Calculations on monoclinic BSeBr (space group #9) with evGW0 from PBE yield a minimum direct band gap (evGW0) of 3.78 eV.
With evGW0 from r²SCAN, we obtain for trigonal NaLiCdO₂ (space group #156) a minimum direct band gap (evGW0) of 3.12 eV.
Calculations on Bi2S3 (space group P63mc) with evGW0 from r²SCAN yield a minimum direct band gap (evGW0) of 1.44 eV. In experiments on Bi2S3 (Pnma), the smallest direct gap is 1.7 eV (electrodeposited film).
With evGW0 from r²SCAN, we obtain for NaMg4(AsO4)3 (space group I-42d) a minimum direct band gap (evGW0) of 7.58 eV.
Calculations on trigonal AsTeI (space group #156) with evGW0 from PBE yield a minimum direct band gap (evGW0) of 1.39 eV.
With evGW0 from r²SCAN, we obtain for trigonal SrZn₂As₂ (space group #164) a minimum direct band gap (evGW0) of 1.33 eV.
With evGW0 from r²SCAN, we obtain for ZnGa2SiN4 (space group Pmn21) a minimum direct band gap (evGW0) of 4.72 eV.
With evGW0 from r²SCAN, we obtain for rhombohedral cesium germanium chloride (space group #160) a minimum direct band gap (evGW0) of 3.55 eV.
Calculations on monoclinic Na₃Br₃(ClO₂)₂ (space group #12) with evGW0 from PBE yield a minimum direct band gap (evGW0) of 4.63 eV.
With evGW0 from r²SCAN, we obtain for hexagonal Cs₂KBi (space group #194) a minimum direct band gap (evGW0) of 0.92 eV.
Calculations on cadmium silicon phosphide chalcopyrite with evGW0 from r²SCAN yield a minimum direct band gap (evGW0) of 2.22 eV. In the lab, it shows a smallest direct gap of 2.71 eV (300 K, reflectance spectra).
Calculations on monoclinic scandium oxyiodide (space group #12) with evGW0 from PBE yield a minimum direct band gap (evGW0) of 5.01 eV.
Calculations on tetragonal lithium nitridovanadate (space group #137) with evGW0 from r²SCAN yield a minimum direct band gap (evGW0) of 4.29 eV.
With evGW0 from PBE, we obtain for monoclinic cadmium monochloride (space group #12) a minimum direct band gap (evGW0) of 3.61 eV.
With evGW0 from r²SCAN, we obtain for defect chalcopyrite mercury gallium selenide (space group #82) a minimum direct band gap (evGW0) of 2.20 eV. In experiments on it, the smallest direct gap is 1.95 eV (thiogallate, 300 K, optical).
Calculations on rhombohedral In₆WO₁₂ (space group #148) with evGW0 from r²SCAN yield a minimum direct band gap (evGW0) of 4.07 eV.
With evGW0 from PBE, we obtain for CaNH (space group Pnma) a minimum direct band gap (evGW0) of 4.16 eV.